First-principles data

| Formula | Case | Functional | Transition level above valence band (+1/0) [eV] | Transition level below conduction band (+1/0) [eV] | Transition level above valence band (0/-1) [eV] | Transition level below conduction band (0/-1) [eV] |
|---|---|---|---|---|---|---|
| Si | As(i) center | DD-RSH-CAM | 0.46 | 0.62 | 0.85 | 0.24 |
| chalcopyrite BeSnAs2 | As(Sn) center | HSE06 | 0.64 | 0.69 | 0.97 | 0.37 |